{"compound": "La2NiIr4Ga3", "space_group": "P-4m2, #115", "method": "r2SCAN+SOC", "Ni orbital moment for magnetization along the c axis [Bohr magnetons]": 0.047, "Ni orbital moment for magnetization along the a axis [Bohr magnetons]": 0.062}